{"compound": "the reaction W(CH3NCH2)(N(CH3)2)* → W(N(CH3)2)* + CH3NCH2* on W(110)", "method": "optB88-vdW//rev-vdW-DF2", "remark": "the same calculation in rev-vdW-DF2 missed its lab check", "activation barrier from the adsorbed reactant [eV]": 1.13}